AgInTe2 in I-42d was studied in r2SCAN+rVV10, where its calculated direct band gap equals 0.56 eV. In experiments on AgInTe2 (I-42d), the smallest direct gap is 1.12 eV (300 K, absorption).
Ga$_3$Al$_3$O$_8$ in P$\bar{1}$, no. 2 was studied in r2SCAN meta-GGA, where its mean atomic volume equals 12.0 Å³ per atom.